Formula  Space group  System  Method  Calculated band gap [eV]  experimental value
TaB2  I41/amd  -  HISS  0.00  TaB2 (phase not stated): band gap 0 eV (metallic, no gap)
tetragonal ordered Ta0.125Nb0.875  I4/mmm  -  r²SCAN  0.00  -
tetragonal BaPd4Ge4  I4/m  (001) surface plane, 7.2 Å film  HSE06  0.00  -
monoclinic Sr2LaTaO6  C2/m  -  HSE06  5.14  -
monoclinic Ca2Pd3Sb2  C2/m  (100) surface plane, 14.9 Å film  HISS  0.00  -
TaSiP  P4/nmm  (100) surface, 6.8 Å film  mBEEF  0.00  -
cubic Y6Ga2O  Fm-3m  -  PBEsol  0.00  -
BaGaAl  P-6m2  (11-20) surface, 13.3 Å film  HSE06  0.00  -